Calculated properties

Y2ScInS6 (yttrium scandium indium sulfide) (space group R3) by r2SCAN meta-GGA -> electronic permittivity 6.56, ionic permittivity 11.9, refractive index 2.56, birefringence 0.007, reflectance below the gap 0.192, electronic polarisability 36.4 Å³ per formula unit
51R-SiC (space group R3m), at 600 K by r2SCAN meta-GGA -> frequency below which heat is carried in 100 nm grains (50%) 290 cm-1, frequency below which heat is carried in 100 nm grains (90%) 472 cm-1
Y3GaS6 (space group Cmc21), at 600 K by r2SCAN meta-GGA -> lattice thermal conductivity 1.8 W/(m K), isotopically pure lattice thermal conductivity 1.8 W/(m K), lattice thermal conductivity in 100 nm grains 1.4 W/(m K), lattice thermal diffusivity 1.0 mm²/s, isochoric heat capacity 1.76 MJ/(m³ K), heat capacity weighted anharmonic linewidth percent of frequency 3.4
ScAgGe (scandium silver germanide) (space group P-62m), free carriers (electrons) by HSE06 + spin-orbit coupling -> Seebeck coefficient at 300 K (doping 1e+18 per cm³) -22 μV/K, Seebeck coefficient at 300 K (doping 1e+19 per cm³) -22 μV/K, Seebeck coefficient at 300 K (doping 1e+20 per cm³) -24 μV/K, Seebeck coefficient at 300 K (doping 1e+21 per cm³) -6 μV/K
AgBiO2 (silver bismuth oxide) (space group P21/m), calculated at 600 K by r2SCAN+rVV10 -> lattice thermal conductivity 1.8 W/(m K), isotopically pure lattice thermal conductivity 1.8 W/(m K), lattice thermal conductivity in 100 nm grains 1.6 W/(m K), lattice thermal diffusivity 0.77 mm²/s, isochoric heat capacity 2.37 MJ/(m³ K), heat capacity weighted anharmonic linewidth percent of frequency 7.4
PdGeO4 (space group C2/m) by r2SCAN+rVV10 -> mean phonon frequency (Pd) 282 cm-1, mean phonon frequency (Ge) 263 cm-1, mean phonon frequency (O) 512 cm-1
Ba2CuHgO4 (barium copper mercury oxide) (space group P4/mmm) by r2SCAN meta-GGA (remark: without LO-TO splitting) -> top optical phonon 620 cm-1
Y(SeO3)F (space group P21/c), electrons by HSE06 + spin-orbit coupling -> Seebeck coefficient at 600 K (doping 1e+18 per cm³) -713 μV/K, Seebeck coefficient at 600 K (doping 1e+19 per cm³) -515 μV/K, Seebeck coefficient at 600 K (doping 1e+20 per cm³) -320 μV/K, Seebeck coefficient at 600 K (doping 1e+21 per cm³) -140 μV/K
Al(OH)2I·2H2O (space group C2/c) by r2SCAN+rVV10 -> energy above hull 0.0 meV/atom, cohesive energy 3.99 eV/atom, density 2.63 g/cm³, formation energy with spin-orbit coupling -1.441 eV/atom
Bi4SnTe7 (bismuth tin telluride) (space group P-3m1) by r2SCAN+rVV10 and r2SCAN -> mean electronic permittivity 27.31
Cd2GeSiP4 (space group I-4), holes by HSE06 + spin-orbit coupling -> Seebeck coefficient at 300 K (doping 1e+18 per cm³) 421 μV/K, Seebeck coefficient at 300 K (doping 1e+19 per cm³) 247 μV/K, Seebeck coefficient at 300 K (doping 1e+20 per cm³) 140 μV/K, Seebeck coefficient at 300 K (doping 1e+21 per cm³) 63 μV/K
Cu2ZnSiS4 (space group Pmn21), holes by HSE06 + spin-orbit coupling -> Seebeck coefficient at 900 K (doping 1e+18 per cm³) 705 μV/K, Seebeck coefficient at 900 K (doping 1e+19 per cm³) 507 μV/K, Seebeck coefficient at 900 K (doping 1e+20 per cm³) 315 μV/K, Seebeck coefficient at 900 K (doping 1e+21 per cm³) 157 μV/K
NiCo4VS8 (nickel cobalt vanadium sulfide) (space group R3m) by r2SCAN+U and HSE06 (remark: signs depend on the cell's orientation) -> piezoelectric strain coefficient (d31) 0.8 pC/N, piezoelectric strain coefficient (d32) 1.9 pC/N, piezoelectric strain coefficient (d33) -2.6 pC/N, piezoelectric strain coefficient (d35) 4.3 pC/N
ZnO (zinc oxide) (space group F-43m), free carriers (electrons) by r2SCAN + spin-orbit coupling -> Seebeck coefficient at 600 K (doping 1e+18 per cm³) -371 μV/K, Seebeck coefficient at 600 K (doping 1e+19 per cm³) -186 μV/K, Seebeck coefficient at 600 K (doping 1e+20 per cm³) -62 μV/K
Hg3OCl4 (space group P213) by r2SCAN meta-GGA -> mean phonon frequency (Hg) 78 cm-1, mean phonon frequency (O) 426 cm-1, mean phonon frequency (Cl) 149 cm-1
Er2MgGe2 (space group P4/mbm), holes by HSE06 hybrid DFT -> highest power factor over relaxation time (300 K) 0.0074 ×10¹⁰ W/(m K² s), highest power factor over relaxation time (600 K) 0.059 ×10¹⁰ W/(m K² s), highest power factor over relaxation time (900 K) 0.21 ×10¹⁰ W/(m K² s)
BeSnAsP (space group I212121) by HSE06 + spin-orbit coupling -> undoped Seebeck coefficient (a, 900 K) -100 μV/K, undoped Seebeck coefficient (b, 900 K) -157 μV/K, undoped Seebeck coefficient (c, 900 K) 559 μV/K
RbCrCl3 (rubidium chromium chloride) (space group P-1) by r2SCAN+U+rVV10 -> highest phonon frequency 337 cm-1, highest longitudinal phonon frequency at gamma 337 cm-1, mean phonon frequency 145 cm-1, Debye temperature of the mean phonon frequency 279 K, widest phonon gap 13 cm-1, zero point energy 27.0 meV/atom
PtSeS (space group P21/m) by r2SCAN+rVV10 -> vibrational free energy (50 K) 38 meV/atom, vibrational free energy (100 K) 35 meV/atom, vibrational free energy (200 K) 20 meV/atom, vibrational free energy (298 K) -6 meV/atom, vibrational free energy (600 K) -125 meV/atom, vibrational free energy (1000 K) -343 meV/atom
Nd2NiMnO6 (neodymium nickel manganese oxide) (space group P21/c) by r2SCAN+U -> rms displacement at 298 K (Nd, a) 0.068 Å, rms displacement at 298 K (Nd, b) 0.069 Å, rms displacement at 298 K (Nd, c) 0.065 Å, rms displacement at 298 K (Ni, a) 0.060 Å, rms displacement at 298 K (Ni, b) 0.061 Å, rms displacement at 298 K (Ni, c) 0.059 Å
CuPS3 (space group P42/mnm), at 600 K by r2SCAN meta-GGA -> lattice thermal conductivity 1.5 W/(m K), isotopically pure lattice thermal conductivity 1.5 W/(m K), lattice thermal conductivity in 100 nm grains 1.1 W/(m K), lattice thermal diffusivity 0.81 mm²/s, isochoric heat capacity 1.88 MJ/(m³ K), heat capacity weighted anharmonic linewidth percent of frequency 7.6
Mn2Zr3Se8 (manganese zirconium selenide) (space group C2/m) by r2SCAN+rVV10 and PBEsol+U -> electronic permittivity 12.1, ionic permittivity 24.1, refractive index 3.48, birefringence 0.446, reflectance below the gap 0.306, electronic polarisability 59.4 Å³ per formula unit
GaAlP2 (space group R3m) by r2SCAN meta-GGA (remark: signs depend on the cell's orientation) -> ions' part of the Pockels coefficient (r33) 0.58 pm/V, ions' part of the Pockels coefficient (r22) -0.44 pm/V, ions' part of the Pockels coefficient (r13) -0.23 pm/V, ions' part of the Pockels coefficient (r51) -0.30 pm/V
GeTe (space group Pnma) by r2SCAN+rVV10 -> mean on site force constant (Ge) 77 N/m, mean on site force constant (Te) 93 N/m